Calculated properties

LaAg3Ga3 (P21/m) | r2SCAN meta-GGA | mean Bader charge (La) 1.52 e | mean Bader charge (Ag) -0.38 e | mean Bader charge (Ga) -0.13 e
MoFeMg2O6 (P1) | r2SCAN+U | electron mass (at 9° from [110]) 2.1 m_e | electron mass (at 11° from [1−10]) 2.9 m_e | electron mass (at 6° from the normal to the ab plane) 15 m_e